Computed values

[HSEsol] Sc₃ZrGe₂C₂ (space group P3m1), substitutional magnesium on the scandium site (Mg_{Sc}) (site 1 of 3), 1-in-12 replacement: density of states within about 0.4 eV of the Fermi energy = 0.231 states/eV per atom